Calculated properties

| Compound | System | Theory | Remark | Standard Gibbs energy change at 25 °C [kJ/mol] |
|---|---|---|---|---|
| aqueous conversion of [ZnCl3(H2O)]⁻ (tetrahedral, singlet) to [ZnCl3(H2O)2]⁻ (trigonal bipyramidal, singlet) | any H2O consumed or released counted as liquid water | ωB97M-V/SMD//B3LYP-D4 with no outer waters | not checked against measurements | 17.4 |
| aqueous conversion of [TiOF(H2O)4]⁺ (distorted octahedral, singlet) to [TiF(OH)2(H2O)2]⁺ (trigonal bipyramidal, singlet) | any H2O consumed or released counted as liquid water | ωB97M-V/SMD//B3LYP-D4 with no outer waters | not checked against measurements | 16.9 |